Computed values

Task: estimate the r²SCAN result for the Li_Mg defect (site 2 of 3) in Mg5Sb (space group Cmmm, #65) (substitution level 1/30).
Answer: density of states within about 0.4 eV of the Fermi level 0.362 states/eV per atom